{"formula": "AlCl3", "sg": "R-3, #148", "case": "at 1.5 GPa", "xc": "vdW-DF2", "remark": "without LO-TO splitting", "top optical phonon [cm-1]": 412}
{"formula": "NbNi2Mg", "sg": "P4/mmm", "xc": "DFT-r2SCAN", "calculated band gap [eV]": 0.00}
{"formula": "ordered In0.6Ga0.4As0.8P0.2", "sg": "R3m, #160", "xc": "PET-OMAD-S (machine-learned potential)", "lowest optical phonon at the zone centre (negative if imaginary) [cm⁻¹]": 32.51, "mean lattice thermal conductivity at 300 K [W/(m K)]": 14.41, "lattice thermal conductivity across the c axis at 300 K [W/(m K)]": 15.16, "mean lattice thermal conductivity at 300 K with a single isotope of each element [W/(m K)]": 14.49}
{"formula": "HfV2SiC4", "sg": "P3m1", "case": "on the lattice of HfCr2SiC4", "xc": "r2SCAN+rVV10", "density of states within about 0.2 eV of the Fermi level [states/eV per atom]": 0.517}
{"formula": "CoAg2Cu", "sg": "P4/mmm", "xc": "DFT-r2SCAN", "density [g/cm³]": 9.729, "mean distance to the nearest neighbour [Å]": 2.716, "lattice constant a [Å]": 2.736, "lattice constant c [Å]": 7.712, "mean distance from the Ag site to its 12 nearest neighbours [Å]": 2.733}
{"formula": "Fr2TlInCl6", "sg": "Fm-3m, #225", "xc": "DFT-PBEsol", "remark": "without LO-TO splitting", "top optical phonon [cm-1]": 273}
{"formula": "KCdP", "sg": "P-6m2, #187", "xc": "RPA@r2SCAN", "energy of formation [eV/atom]": -0.40}
{"formula": "PbTa2O6", "sg": "C2/m", "xc": "HSE06+BSE", "binding energy of the lowest direct exciton [eV]": 0.571, "energy of the lowest bright exciton [eV]": 4.105, "refractive index at 589 nm with excitons": 2.213}